Computed values

HSE06+D3 gives C6H8O4 (P1) (ε_biax = +3.6% in the (010) plane, all other strains zero) (remark: doubtful) a CBM effective mass of 2.88 m_0. GLLB-SC gives face-centered cubic argon (remark: doubtful: the result may owe much to the strain of another method's geometry) a CBM effective mass of 0.66 m_0. In the lab, it shows an electron mass of 0.5 m_e (solid, from Wannier series of Xe impurity, impurity exciton spectra). LDA (VWN) gives 2H-CuYO2 ((0001) plane strained biaxially by -4.5%) a CBM effective mass of 0.65 m_0. r2SCAN+rVV10 predicts that C6H9N5Pd (P-1) (4 GPa) (remark: doubtful) has a CBM effective mass of 3.98 m_0. rSCAN gives wurtzite aluminum arsenide (P63mc) a CBM effective mass of 0.31 m_0. Experimentally, AlAs (zincblende, F-43m) has an electron mass of 0.35 m_e (300 K). DFT-PBEsol predicts that CsGeBiI6 (P-31c) has a CBM effective mass of 0.53 m_0. DFT-PBEsol gives Mg2HgZn2Te5 (I-4m2) a CBM effective mass of 0.09 m_0. DFT-PBEsol gives CdCa2O3 (Immm) a CBM effective mass of 0.34 m_0.